Calculated properties

| formula | system | theory | remark | result |
|---|---|---|---|---|
| gaseous Zr(NEt2)⁻ | triplet, anion of: (diethylamido)zirconium | B2GP-PLYP-D3(BJ)//ωB97X-D3(BJ) | the singlet is spin-contaminated, so the true gap is probably about twice this; spin-contaminated; an electronic state is unsure | E(singlet) − E(triplet) 0.23 eV |
| bare molybdenum(110) | reaction Mo(NtBu)2(NMe2)2 → Mo(NtBu)(NMe2)2* + NtBu* (Mo(NtBu)2(NMe2)2 = bis(tert-butylimido)bis(dimethylamido)molybdenum) at a full inhibitor layer of bis(dimethylamino)dimethylsilane (bound by SiMe2(NMe2)2 → SiC6H17N2* + ½ H2; 2.0 per nm²), A = 1.54 nm², P = 10 Pa | transition-state theory on rev-vdW-DF2//r2SCAN+rVV10 | not checked against measurements; from a constrained structure, not a true saddle; its electronic state is in doubt; the final products' energy is unknown; with estimated vibrations | log10 of the net rate per site in s⁻¹ at 150 °C, for this reaction in the absence of competing ones -74.6; log10 of the net rate per site in s⁻¹ at 250 °C, for this reaction in the absence of competing ones -61.5; log10 of the net rate per site in s⁻¹ at 350 °C, for this reaction in the absence of competing ones -52.7 |
| bare h-La2O3(0001) | N atom (in C6H18HfN3; bonded to 2 C and Hf; one of 2 alike) of the adsorbed product of the step Hf(NMe2)4 → Hf(NMe2)3* + NMe2*, at a coverage of 0.83/nm² | PBEsol ΔSCF on r2SCAN+rVV10 geometries | not checked against measurements; the product may have lower forms; a little less sure, as it converged slowly | N 1s binding energy minus that of N bonded to 2 C and one Hf in Hf(NMe2)4 gas -1.46 eV |
| parallel-stacked bilayer WS2 in AbA BcB registry | -2% equibiaxial strain, bottom-up stacking notation, uppercase anions | HSE06 on r2SCAN+rVV10 geometries | not checked against measurements | energy splitting of the two highest occupied bands at K 47 meV; electrostatic potential offset Δφ of the upper layer relative to the lower (averaged over atomic positions) -41.1 mV |